ordered Mg$_{0.75}$Cd$_{0.25}$O [Pmn2$_1$, orthorhombic] by r2SCAN -> cell length a 6.705 Å, length of lattice vector b 5.797 Å, unit cell dimension c 5.270 Å
RhPt$_2$ZnO$_6$ [Cmmm, orthorhombic], Cl$_{\mathrm{O}}$ (4-fold site), 1 of 18 replaced by r2SCAN -> cell length a 7.264 Å, length of lattice vector b 10.09 Å, unit cell dimension c 3.137 Å, avg. dopant–NN distance (4 neighbors) 2.335 Å, change in average atomic volume 3.507 %